* La₅RhS₄ [I4/mmm, No. 139]: r2SCAN+rVV10 maximum ρλ over the transport axes 36.6 ×10⁻¹⁶ Ω m²
* CaGaSbO₅ [C2/c, No. 15]: DFT-r2SCAN m_e* 0.37 m0
* Ba₄AlSbO₈ [Cmmm, No. 65]: r2SCAN shifted to the HSE06 gap n_∞ 1.94, high-frequency dielectric constant ε_∞ 3.75, RI at 589 nm 1.97, birefringence in the long-wavelength limit 0.014, birefringence value (Δn) at λ = 589 nm 0.016, Abbe's number 39
* ordered FrI₀.₇₅Cl₀.₂₅ [Cmmm, No. 65]: r2SCAN shifted to the HSE06 gap+SOC lowest photon energy with direct absorption coefficient α_dir ≥ 1 μm⁻¹ 4.31 eV, computed blueshift of the absorption onset from the bandgap 0.08 eV, lowest photon energy with direct absorption coefficient α_dir ≥ 10 μm⁻¹ 5.24 eV, linear absorption coefficient (direct transitions, 589 nm) 0.00 per μm, maximum theoretical PV efficiency for a 0.5-micrometer-thick absorber (direct absorption only) 0.0 %